{"formula": "otherwise H-saturated Si(001)(2×1)", "case": "reaction SnH4(g) → SnH3* + H* (dissociative adsorption) at the two atoms of one dimer (bare Si and bare Si), lateral cell area of 2.36 nm²", "xc": "HSE06-D3(BJ)//r2SCAN+rVV10 with a ωB97M-V cluster correction", "remark": "not checked against measurements", "energy of adsorption before reaction, with negative values for bound states [eV]": -0.60, "reaction energy relative to the separated reactants [eV]": -2.79}
{"formula": "aminated monoclinic HfO2(001), with 3.8 bridging NH2 and 3.8 bridging OH per nm²", "case": "etch step *Hf + *OH + HF(g) → *Hf-F + H2O(g) (HF turning OH into H2O), 1.06 nm² cell", "xc": "HSE06-D3(BJ)//r2SCAN+rVV10", "remark": "not checked against measurements; the surface is metastable, as it has a lower form", "energy of adsorption before the reaction step (negative if bound) [eV]": -0.41}
{"formula": "fluorinated wurtzite ZnO(10-10), with 11.9 F per nm²", "case": "ligand transfer F* + SiHCl(CH3)2 → H* + SiFCl(CH3)2, which hands H to a top Zn atom (originally bonded to 4 F and 1 O), 1.34 nm² cell", "xc": "RPBE//r2SCAN+rVV10", "remark": "not checked against measurements; the surface is metastable, as it has a lower form", "energy of adsorption before the reaction step (negative if bound) [eV]": 0.48, "reaction energy with the surface in its lowest-energy configuration found, separated reactants to separated products [eV]": -0.50}
{"formula": "silanol-terminated SiO2(101) in the α-cristobalite structure, α_OH = 4.9 OH/nm² (single silanols only)", "case": "reaction O-Sn(NMe2)3* + H2O → O-Sn(NMe2)2(OH)* + HNMe2 (co-reactant's ligand exchange; following O-H* + Sn(NMe2)4 → O-Sn(NMe2)3* + HNMe2; the grafted Sn is bonded to one O of the surface), lateral cell area of 1.63 nm²", "xc": "r2SCAN+rVV10", "remark": "not checked against measurements", "energy of adsorption before reaction, with negative values for bound states [eV]": -0.78, "reaction energy ΔE, separated reactants → separated products [eV]": -0.11, "reaction energy from separated reactants to separated products, best site found [eV]": -0.32, "reaction energy from separated reactants to adsorbed products, before desorption [eV]": -0.90, "E_des (product) [eV]": 0.80}